Simulation summary

MgCd2S3 (Cm) was studied in PBE+D3(BJ), where its calculated band gap equals 1.7 eV.

Within GGA-PBEsol, a tin atom occupying a zirconium lattice site (site 1 of 2) in ordered Hf0.2Zr0.8N (R-3m) (x_Sn = 8.33%) is found to have a density of states within about 0.4 eV of the Fermi level of 0.307 states/eV per atom.

A neutral missing selenium atom in rhombohedral germanium monoselenide (R3m) (Ge-rich limit, 32-atom supercell) was studied in r2SCAN+rVV10 (remark: doubtful: it includes the strain energy of another functional's geometry), where its defect formation energy equals 1.7 eV.

A (0 0 1) slab of Ti3Nb2N5 (Immm) (15.2 Å thick film) was studied in LDA (VWN), where its density of states within about 0.2 eV of the Fermi level equals 0.487 states/eV per atom.

Within GGA-PBEsol, a neutral missing tellurium atom (site 2 of 2) in a sheet of Hf4SeS3Te4 (supercell size: 36 atoms, reference: pure elements) is found to have a defect formation energy of 2.2 eV.

A neutral iron-on-nickel antisite in Co3NiFe4 (Im-3m) (supercell size: 32 atoms, reference: pure elements) was studied in SevenNet-0 (machine-learned potential), where its defect formation energy equals -0.3 eV.

Within GGA-PBEsol, TiVO4 (P-42_1m) is found to have a lattice constant a of 4.558 Å, a lattice constant c of 5.764 Å, a density of 4.515 g/cm³, a mean distance to the nearest neighbour of 1.894 Å and a shortest distance between two atoms of 1.868 Å.

Within r2SCAN+rVV10, an arsenic atom occupying a selenium lattice site (site 2 of 5) in Ta2W2Se5Te3 (P3m1) (1-in-15 replacement) (remark: doubtful) is found to have a density of states within about 0.4 eV of the Fermi level of 0.447 states/eV per atom.

ordered Hf0.25Zr0.75O2 (Pmm2) was studied in optB88-vdW, where its calculated widest gap near the Fermi level equals 4.199 eV and its calculated gap between filled and empty levels equals 4.199 eV.

K2NaAu3Sb2 (R-3m) was studied in GGA-PBE, where its highest zone-centre vibration of the computed cell equals 193.2 cm⁻¹.

Within MACE-MPA-0 (machine-learned potential), a (1 0 0) slab of magnesium metatitanate (MgTiO3) (C2/m) (19.0 Å thick film) is found to have a surface energy of 0.2 J/m2.

A freestanding sheet of orthorhombic lead monoxide (2-layer stack) was studied in PBE+D3(BJ) (remark: doubtful), where its hole mass (harmonic mean over directions) equals 2.010 m_e.

A (1 1 0) slab of CsCl-type TmZn (4.9 Å thick film) was studied in r²SCAN, where its work function equals 3.3 eV.

Within MACE-MPA-0+D3(BJ) (machine-learned potential), the (010) surface of Ta2As3P (Cm) (10.0 Å film) is found to have a surface energy of 2.2 J/m2.

Within LAK, a neutral missing iridium atom in cubic Laves phase YIr2 (Ir-rich limit, 24-atom supercell) is found to have a defect formation energy of 2.2 eV.

A sheet of HfSSe (R3m) (3 layers) was studied in PBE+D3(BJ), where its cleavage energy equals 0.4 J/m2.